Calculated properties

Task: estimate the HSE06 result for Ru [Pm-3n, no. 223].
Answer: N(E) within ~0.2 eV of E_F 0.707 states/eV per atom

Q: What does r2SCAN give for SrMgAuAg [R3m, no. 160]?
A: The N(E) within ~0.2 eV of E_F is 0.442 states/eV per atom, the average Fermi velocity is 7.492 10⁵ m/s, the direction-averaged ω_p is 5.668 eV, the basal-plane Drude plasma energy ħω_p is 6.340 eV, the c-axis Drude plasma frequency is 3.996 eV and the bulk resistivity × MFP, directional mean is 13.45 10⁻¹⁶ Ω m².

Task: estimate the HSE06 result for Mo4RhPt3 [Amm2].
Answer: N(E) within ~0.2 eV of E_F 0.431 states/eV per atom

Task: estimate the r2SCAN+rVV10 result for Pd4PtAg4 [I4/mmm, no. 139].
Answer: N(E) within ~0.2 eV of E_F 0.457 states/eV per atom

Q: What does SCAN give for Zr2AlSb3 [P-4m2, no. 115]?
A: The N(E) within ~0.2 eV of E_F is 0.346 states/eV per atom.

Q: What does HSE06 give for Zr4TiZn [P4/mmm, no. 123]?
A: The N(E) within ~0.2 eV of E_F is 1.041 states/eV per atom.

Q: What does rVV10 give for Ge2MnSe4 [R-3m, no. 166]?
A: The N(E) within ~0.2 eV of E_F is 0.512 states/eV per atom, the G_H is 15.56 GPa, the E_Hill is 39.98 GPa, the elastic constant C11 is 75.28 GPa, the elastic constant C12 is 13.70 GPa and the elastic constant C13 is 19.46 GPa.

Q: What does TM give for LaCuSi [P63/mmc, no. 194] (-3% uniaxial strain along [11-20])?
A: The N(E) within ~0.2 eV of E_F is 0.722 states/eV per atom.

Task: estimate the r2SCAN result for Ag4NiZn3 [P4/mmm, no. 123].
Answer: N(E) within ~0.2 eV of E_F 0.387 states/eV per atom

Q: What does r2SCAN give for AgAuIn2 [Amm2, no. 38]?
A: The N(E) within ~0.2 eV of E_F is 0.291 states/eV per atom, the direction-averaged ω_p is 7.513 eV and the bulk resistivity × MFP, directional mean is 11.27 10⁻¹⁶ Ω m².

Q: What does r2SCAN+rVV10 give for Mn4TlAl [Cmmm]?
A: The N(E) within ~0.2 eV of E_F is 0.908 states/eV per atom.

Q: What does HSEsol give for Nb2TaMo4 [R3m, no. 160]?
A: The N(E) within ~0.2 eV of E_F is 0.449 states/eV per atom.

Q: What does HSE03 give for Ti2HfCN2 [Imm2, no. 44]?
A: The N(E) within ~0.2 eV of E_F is 0.299 states/eV per atom.

Task: estimate the LAK result for AuSn [I4/mmm, no. 139].
Answer: N(E) within ~0.2 eV of E_F 0.420 states/eV per atom

Q: What does HISS give for BaIrNiCu [R3m, no. 160] (+1.6% biaxial strain in the (0001) plane)?
A: The N(E) within ~0.2 eV of E_F is 0.257 states/eV per atom, the average Fermi velocity is 5.959 10⁵ m/s, the ΔE vs. the undeformed cell is 9.617 meV per atom and the average of the two in-plane principal stresses (tension taken as positive) is 4.529 GPa.

Q: What does MS0 give for ScHfTi2O4 [P2/m]?
A: The N(E) within ~0.2 eV of E_F is 0.555 states/eV per atom.

Q: What does PBEsol give for YTiNbIr2 [I-4m2, no. 119]?
A: The N(E) within ~0.2 eV of E_F is 0.668 states/eV per atom, the G_H is 50.73 GPa, the E_Hill is 138.4 GPa, the elastic constant C11 is 239.9 GPa, the elastic constant C12 is 123.1 GPa and the elastic constant C13 is 138.8 GPa.

Task: estimate the r2SCAN result for ZrSi2CGe2 [Imm2, no. 44] (+1.5% biaxial strain in the (100) plane).
Answer: N(E) within ~0.2 eV of E_F 0.277 states/eV per atom and average of the two in-plane principal stresses (tension taken as positive) 3.075 GPa

Q: What does r2SCAN+rVV10+SOC give for BaAu2Ni [R-3m]?
A: The N(E) within ~0.2 eV of E_F is 0.646 states/eV per atom and the average Fermi velocity is 4.152 10⁵ m/s.

Task: estimate the PBEsol result for GeSi6C [R3m, no. 160] (at 10 GPa).
Answer: N(E) within ~0.2 eV of E_F 0.092 states/eV per atom

Q: What does rev-vdW-DF2 give for Mg3PdGa2Al3 [P-62m, no. 189]?
A: The N(E) within ~0.2 eV of E_F is 0.343 states/eV per atom.

Q: What does PBEsol give for Ti4Al3 [I4/mmm, no. 139] (on the lattice of V4Al3)?
A: The N(E) within ~0.2 eV of E_F is 1.311 states/eV per atom.

Q: What does r2SCAN give for SrNiSnGe2 [I4mm, no. 107]?
A: The N(E) within ~0.2 eV of E_F is 0.370 states/eV per atom, the direction-averaged ω_p is 5.115 eV, the basal-plane Drude plasma energy ħω_p is 5.511 eV, the c-axis Drude plasma frequency is 4.215 eV, the bulk resistivity × MFP, directional mean is 14.74 10⁻¹⁶ Ω m² and the ρ_0λ within the basal plane is 12.91 10⁻¹⁶ Ω m².

Q: What does PBEsol give for SiGe [R3, no. 146]?
A: The N(E) within ~0.2 eV of E_F is 0.201 states/eV per atom.